Computed values

3R-AlCuO2, gap: own, wavelength: 348, period: 100, width: 30, height: 150 / Meep, on r2SCAN / 348 nm extinction ratio as a wire-grid polarizer 15.9 dB / transmission of the wire grid at 348 nm 71 %